Computed values

## AuCl (I41/amd, no. 141), holes
r²SCAN with spin–orbit coupling results
thermopower at 900 K for a doping level of 1e+18 cm⁻³: 616 μV/K
thermopower at 900 K for a doping level of 1e+19 cm⁻³: 419 μV/K
thermopower at 900 K for a doping level of 1e+20 cm⁻³: 233 μV/K
thermopower at 900 K for a doping level of 1e+21 cm⁻³: 100 μV/K

## As2Se3 (C2/m, no. 12), n-type conduction
HSE06 with spin–orbit coupling results
thermopower at 900 K for a doping level of 1e+18 cm⁻³: -534 μV/K
thermopower at 900 K for a doping level of 1e+19 cm⁻³: -370 μV/K
thermopower at 900 K for a doping level of 1e+20 cm⁻³: -191 μV/K
thermopower at 900 K for a doping level of 1e+21 cm⁻³: -89 μV/K